Simulation summary

Compound, Symmetry, Theory, Result
CoMo5Nb6, No. 71, r²SCAN, average Bader charge of Nb 0.63 e; average Bader charge of Mo -0.61 e; average Bader charge of Co -0.77 e
Ba6InI5, C2/m, r2SCAN+rVV10, Ba 5d PDOS at EF (states/eV/Ba atom) 0.66; In 5s PDOS at EF (states/eV/In atom) 0.002; In 5p PDOS at EF (states/eV/In atom) 0.36; I 5p PDOS at EF (states/eV/I atom) 0.035
MnTaB3, No. 63, r²SCAN, Fermi-level density of states 0.26 per eV per atom
AuCuMgLa, No. 216, r²SCAN, free-carrier plasma frequency 5.12 eV; RMS Fermi velocity 4.87 ×10⁵ m/s; resistivity–mean free path product (ρλ) 10.2 ×10⁻¹⁶ Ω m²